Calculated properties

Q: What does DFT-PBEsol give for polar o-Hf0.5Zr0.5O2 co-doped with cation-site Al (6.25%) and anion-site Cl (3.12%) (unstressed, disorder represented by a single Hf15Zr15Al2O62Cl2 quasirandom cell)?
A: The mean static relative permittivity at constant strain is 25.2, the static dielectric constant along the long a axis at fixed strain is 20.2, the static dielectric constant along b at fixed strain is 27.4 and the ε_cc(0) at fixed strain, c being the polar axis is 28.1.